We ran PET-OMat-S (machine-learned potential) on ordered AgInSe1.5S0.5 in Pm and found that its polycrystalline transverse sound velocity is 1.522 km s⁻¹ and its elastic Debye temperature θD is 167.3 K. When Ca3SnTe4 in Pm-3m is calculated with SG4, the polycrystalline transverse sound velocity is 2.183 km s⁻¹ and the elastic Debye temperature θD is 229.3 K. When ordered Ba0.5Sr0.5FeO3 in Fm-3m is calculated with PET-OMat-S (machine-learned potential), the polycrystalline transverse sound velocity is 3.744 km s⁻¹ and the elastic Debye temperature θD is 531.7 K. We ran PBEsol on NaAuBaTeSe in P2 and found that its polycrystalline transverse sound velocity is 1.205 km s⁻¹ and its elastic Debye temperature θD is 127.5 K.